Sc4AsTe3 (space group Cmmm) by r2SCAN+rVV10, from the elastic constants => polycrystalline longitudinal sound velocity 4.86 km s⁻¹, v_t (polycrystal) 2.78 km s⁻¹, Θ_D (elastic) 314 K
ScNi4As2 (space group P4_2/mnm), H interstitial by r2SCAN => interstitial hydrogen binding energy -0.12 eV, V(host + one H atom) − V(host) 4.0 Å^3, ΔM_tot of the cell on adding one H atom 0.00 Bohr magnetons
alpha-lead(II) orthovanadate (space group C2) by G0W0 with spin-orbit coupling => computed electronic band gap 4.43 eV
V2Ga5 (space group P4/mbm) by r2SCAN => density 6.92 g cm⁻³, decomposition energy ΔE_d (compound minus competing phases) -85 meV/atom, cohesion energy 3.67 eV per atom, total density of states (TDOS) at E_F 0.19 per eV per atom
Hf4BN2 (space group R-3m) by r2SCAN => bulk modulus B_0 210 GPa
chalcopyrite AgAlS2 (space group I-42d), (102) surface by r2SCAN+rVV10 => γ_surf 0.75 J m⁻²
CsYSe2 (space group R-3m) by r2SCAN => magnetic moment 0.00 Bohr magnetons per atom
scheelite-type europium(II) molybdate by HSE06 => computed electronic band gap 1.55 eV
Al3BC3 (space group P6_3/mmc) by r2SCAN => computed electronic band gap 2.14 eV
LaGaTeO6 (space group P-31c), neutral vacancy on the O sublattice by r2SCAN => change in net spin moment caused by a single vacancy 0.00 Bohr magnetons
YIr3B2 (space group P6/mmm) by r2SCAN => bulk modulus B_0 264 GPa
Na3SiO3(NH2) (space group P-1) by r2SCAN => E_form -1.71 eV per atom